Simulation summary

PBEsol ΔSCF on r²SCAN+rVV10 geometries predicts that a surface Al atom (bonded to 5 O; 1.6 Å below the adsorbate-free surface's top heavy atom) beside reacted WF6 (split into F4W (on Al and O) and 2 × F (on Al)) on pristine (0001) facet of α-phase Al2O3 (adsorption density 0.73 nm⁻²) (remark: its lab check passed, but had no case like this; its calibration, in a metal, may not carry over; other products may be lower) has an Al 2p3/2 core-level binding energy (CLBE, from the surface's pre-adsorption vacuum level, aligned to one measured peak) of 79.29 eV.
HSE06 ΔSCF on r²SCAN+rVV10 geometries predicts that an Al atom (in C2H5Al; bonded to C, and to 3 N of the surface) of the adsorbed product of the step N-H* + N-AlEt2* → (N)2AlEt* + C2H6 (earlier: AlEt3 monomer binds at N-H and loses Et as C2H6) on AlN(10-10) with one NH2 on each surface Al atom and one H on each surface N atom (adsorption density 1.08 nm⁻²) (remark: its lab check passed, but had no case like this; its calibration, in a metal, may not carry over; the product may have lower forms) has an Al 2p3/2 core-level binding energy (CLBE, from the surface's pre-adsorption vacuum level, aligned to one measured peak) of 77.41 eV.
RPBE ΔSCF on r²SCAN+rVV10 geometries gives a surface Al atom (bonded to 6 Ni and 4 Al, and to Cl of the adsorbate; level with the adsorbate-free surface's top heavy atom; one of 2 alike) beside reacted SOCl2 (split into OS (on Al and Ni) and 2 × Cl (on Al and Ni)) on bare (110) face of NiAl (adsorption density 1.08 nm⁻²) (remark: its lab check passed, but had no case like this; its calibration, in a metal, may not carry over; other products may be lower) an Al 2p3/2 binding energy (referenced to the Fermi level, calibrated to one measured line) of 72.63 eV.